Calculated properties

## Nb2C (P-3m1), (11-20) surface, 4.7 Å film
PBEsol results
remark: doubtful: it includes the strain energy of another functional's geometry
surface energy: 3.3 J/m2

## Ta3NbCr2N6 (P3)
PBEsol results
net magnetic moment: 0.2 μB/atom

## FeB-type TiSi, (0 0 1) face, 7.4 Å thick film
PBEsol results
surface energy: 2.7 J/m2

## NaCrSe2 (No. 166), chromium-site platinum, dopant: Pt, 25%
PBEsol results
lattice constant a: 3.738 Å
lattice constant c: 20.22 Å
mean distance from the doped site to its 6 nearest neighbours: 2.558 Å
change in volume per atom: 1.160 %

## Ca3In2As4 (No. 58), neutral vacant calcium site (10-fold site), calculated in a cell of 36 atoms
optB88-vdW results
computed widest gap near the Fermi level: 0.323 eV
computed gap between filled and empty levels: 0.000 eV

## NiCuAl (No. 156), aluminum-site germanium, dopant: Ge, 25%
PBE results
density of states within about 0.4 eV of the Fermi level: 0.579 states/eV per atom

## PtAl (No. 123), (1 1 0) face, 13.5 Å thick film
PBEsol results
work function: 4.8 eV

## wurtzite AlN (P63mc), (10-10) surface, 5.4 Å film
PBEsol results
ionization energy: 5.8 eV
observed: AlN (P63mc): ionisation energy = 9.5 eV (air-exposed epitaxial film, unchanged after sputter and anneal, synchrotron ARUPS)